Computed values

Ir(111), with a quarter layer of O in fcc hollows (2×2), after adsorbing 15.7 Cl per nm², simulation cell with a 1.02 nm² cross-section parallel to the surface by r2SCAN+rVV10 (remark: a rebuilt layer, which a real surface needn't reach; from a provisional projection) => mean ICOHP per Cl–Ir bond, added Cl with 1 Ir neighbours -3.85 eV, average covalent bond order ICOBI between Cl and Ir for newly added Cl bonded to 1 Ir 0.66